First-principles data

SnNbS3Se (space group P3m1, trigonal), neutral sulfur-site vacancy (site 1 of 3), 24-atom cell by PBE+D3(BJ) -> avg. 1NN radial relaxation around the defect (+ outward, − inward) -0.032 Å, displacement d_max of the most displaced host atom 0.688 Å
purple plague (AuAl2) (space group Fm-3m), (111) surface, 13.9 Å film by r2SCAN -> γ_surf 1.20 J/m^2
AlGaScLuO6 (space group R3, rhombohedral) by PBE (remark: doubtful) -> a 5.240 Å, length of lattice vector c 13.67 Å, mean bond length at the Lu site for 6-fold coordination 2.253 Å
rubidium germanium trichloride(100) (space group P21/m, monoclinic), 21.9 Å film by PBE+D3(BJ) -> E_vac − E_CBM 1.91 eV
titanium disulphide (space group P-3m1, trigonal), sheet, 2 layers by PBE+D3(BJ) -> cleaving energy 0.56 J/m^2
TeMoO6 (space group P4/mmm, tetragonal) by PET-MAD-S 1.6 (machine-learned potential) -> G_Hill 129.0 GPa, polycrystalline Young's modulus (Hill) 321.4 GPa, largest normal-mode wavenumber at the simulation cell's Brillouin-zone center 1003 cm^-1, νH 0.246, polycrystalline longitudinal elastic wave velocity vl 8.849 km/s, polycrystalline transverse sound velocity 5.138 km/s
HfZrSn2O8 (space group I-4) by revPBE -> calculated bandgap 3.00 eV
Sn2Ge7Si3 (space group P3m1, trigonal) by PBE -> ΔEf 0.08 eV atom⁻¹
AlInCo4Fe2 (space group R-3m, rhombohedral) by PET-OMat-S (machine-learned potential) -> incompressibility 176 GPa
sodium bismuth disulfide(010) (space group Fdd2, orthorhombic), 11.6 Å film by PBE (remark: doubtful: it includes the strain energy of another functional's geometry) -> γ_surf 0.24 J/m^2
SnGeSTe(010) (space group Cm, monoclinic), 6.3 Å film by PBE -> E_vac − E_CBM 4.13 eV
Al3Ga3As5Sb (space group P3m1, trigonal), neutral aluminum self-interstitial, 36-atom cell by PBE0 (remark: doubtful) -> calculated largest eigenvalue gap in the neighborhood of the Fermi level 1.000 eV, net spin magnetic moment per cell 0.000 μ_B, largest on-site spin moment 0.000 μ_B